Calculated properties

monoclinic La2ScInO6 (space group P2_1/c) was studied in DFT (PBEsol), where its shortest distance from In to its first shell of neighbours equals 2.162 Å and its longest distance from In to its first shell of neighbours equals 2.176 Å.

hexagonal PtBi (platinum monobismuthide) (space group P6_3/mmc) (lattice parameters set to MnBi values) was studied in LDA (VWN), where its density of states within about 0.2 eV of the Fermi level equals 0.443 states/eV per atom and its mean Fermi velocity equals 8.978 10⁵ m/s.

Zr2SSe2Te (space group P3m1) (-2% uniaxial strain along [1-100]) was studied in PBE+D3(BJ), where its lattice constant a equals 3.633 Å, its lattice constant c equals 25.49 Å, its density equals 5.624 g/cm³, its mean distance to the nearest neighbour equals 2.679 Å, its shortest distance from Te to its first shell of neighbours equals 2.902 Å and its longest distance from Te to its first shell of neighbours equals 2.964 Å.

GeSi7 (space group P-4m2) (-1% biaxial strain in the (001) plane) was studied in GFN1-xTB (tight binding), where its lowest optical phonon at the zone centre (negative if imaginary) equals 87.19 cm⁻¹.

Co2NBr (space group P3m1) was studied in PET-OMat-S (machine-learned potential), where its elastic constant C44 equals 23.96 GPa, its Poisson's ratio (Hill average) equals 0.262, its longitudinal speed of sound in a polycrystal equals 3.747 km/s, its transverse speed of sound in a polycrystal equals 2.129 km/s and its elastic Debye temperature equals 290.9 K.

21R-SiC (space group R3m) (+1.6% biaxial strain in the (0001) plane) was studied in PET-OMat-S (machine-learned potential), where its energy relative to the unstrained cell equals 9.103 meV/atom and its mean in-plane stress, positive in tension equals 8.424 GPa.

Within DFT (PBE), rhombohedral Zn2SSe (space group R-3m) (remark: doubtful: it includes the strain energy of another functional's geometry) is found to have a formation energy of -0.4 eV/atom.

Within PBE+U, orthorhombic HfVO4 (space group Cmmm) (external pressure of 8 GPa) is found to have a largest spin moment on one atom of 1.020 μB.